Computed values

BaPdTeO6 (P312) / DFT-r2SCAN / CBM effective mass 2.10 m₀
SrMn(SO4)2 (R-3, No. 148) / r²SCAN+U / electron effective mass in the ab plane 0.85 m₀ / effective electron mass in the c direction 0.91 m₀
Ru2NbAl (P4/mmm, No. 123) / DFT-r2SCAN / unscreened Drude plasma frequency ħω_p 3.85 eV / minimum principal-axis bare plasma energy ħω_p,min 2.65 eV / ħω of the lowest plasmon 23.55 eV / solar absorptivity of the opaque material 47 % / light transmittance τv of a 10 nm layer 13 % / hyperbolic spectral bandwidth Δ(ħω) 0.00 eV
SrRh2Sb2 (C2/m, No. 12) / DFT-r2SCAN / unscreened Drude plasma frequency ħω_p 3.75 eV / minimum principal-axis bare plasma energy ħω_p,min 3.21 eV / ħω of the lowest plasmon 12.96 eV / solar absorptivity of the opaque material 51 % / light transmittance τv of a 10 nm layer 32 % / hyperbolic spectral bandwidth Δ(ħω) 0.00 eV
Ba2CuAuN (P2_1/m, No. 11) / r²SCAN+rVV10 / Fermi-level density of states g(EF) in the presence of SOC 0.29 per eV per atom
CaMo2O4 (Cmcm, No. 63) / DFT-HSE06 / computed E_gap 2.86 eV
C10H10Cl6N2O2U (P-1, No. 2) / r²SCAN shifted to the HSE06 gap with spin–orbit coupling / direct-transition absorption onset at α = 1 × 10⁴ cm⁻¹ 4.38 eV / computed E_onset − Eg 0.29 eV / direct-transition absorption onset at α = 10 × 10⁴ cm⁻¹ 4.59 eV / linear absorption coefficient (direct transitions, 589 nm) 0.00 per μm / photovoltaic efficiency limit of a 0.5 μm film from direct optical transitions 0.0 %
MnTa2S6 (P-1, No. 2) / DFT-HSE06 / computed E_gap 0.77 eV
K4CrS4 (P4_2/nmc, No. 137) / r²SCAN+rVV10 / energy above the convex hull 0.0 meV atom⁻¹ / cohesion energy 3.45 eV atom⁻¹ / calculated density 2.20 g/cc
Nb4Ga2N (Pbam, No. 55) / DFT-r2SCAN / reflectivity at 450 nm 52 % / reflectivity at 550 nm 53 % / reflectivity at 633 nm 53 % / reflectivity at 650 nm 53 %
Sc4ZrZn5 (P4/mmm, No. 123) / DFT-r2SCAN / bulk modulus B0 88 GPa
Ti2Cu2GeSiAs2 (P-4m2, No. 115) / DFT-r2SCAN / occupied As 4p band center relative to the Fermi level -4.30 eV
AgPuF6 (R-3, No. 148) / r²SCAN+U / magnitude of the Pu spin magnetic moment with spin-orbit coupling 2.65 μB / total spin mag. moment incl. SO coupling 2.85 μB per formula unit
Tl3NbSe2S2 (Fmm2, No. 42) / r²SCAN+rVV10 / m*h,a 0.33 m₀ / hole eff. mass (c direction) 0.75 m₀ / mh* along b 1.3 m₀
AlMoO3 (P2_1/m, No. 11) / r²SCAN+U / 11 component of the elastic stiffness tensor in Voigt notation 187 GPa / 12 component of the elastic stiffness tensor in Voigt notation 94.6 GPa / 13 component of the elastic stiffness tensor in Voigt notation 79.7 GPa / 22 component of the elastic stiffness tensor in Voigt notation 278 GPa / 23 component of the elastic stiffness tensor in Voigt notation 105 GPa / 33 component of the elastic stiffness tensor in Voigt notation 223 GPa
MoPd4Pt4 (I4/mmm, No. 139) / DFT-r2SCAN / real permittivity ε′ at 633 nm -18 / imaginary relative permittivity (2nk) at 633 nm 42
SrZnF4 (I4_1/a, No. 88) / r²SCAN with spin–orbit coupling / spin-splitting energy ΔE (VB) 0.00 meV / linear spin-splitting coefficient for holes 0.00 eV Å / SOC-induced conduction-band spin splitting 0.00 meV / spin-splitting parameter α of the conduction band 0.00 eV Å
SrIrGa5 (P4/mmm, No. 123) / DFT-r2SCAN / worst-axis resistivity scaling figure of merit ρ0 × λ 20.1 ×10⁻¹⁶ Ω m²
YPtCuSn2 (I-4m2, No. 119) / DFT-r2SCAN / Fermi-level density of states g(EF) in the presence of SOC 0.36 per eV per atom
Ag4AuIn (Cmmm, No. 65) / DFT-r2SCAN / avg. Im ε_inter for λ from 800 to 2500 nm 33
TiWP2 (P-3m1, No. 164) / DFT-r2SCAN / Bader partial charge averaged over Ti sites 1.41 e / Bader partial charge averaged over W sites 1.04 e / Bader partial charge averaged over P sites -1.22 e
AcGeRuO6 (P-31c, No. 163) / DFT-r2SCAN / volume per atom 13.5 Å³ per atom
CaZn5 (Pnma, No. 62) / DFT-r2SCAN / reflectivity at 450 nm 63 % / reflectivity at 550 nm 61 % / reflectivity at 633 nm 61 % / reflectivity at 650 nm 60 %
CoAsO4 (I41md) / r²SCAN+U / effective hole mass parallel to the ab plane 3.4 m₀ / hole eff. mass (c direction) 5.2 m₀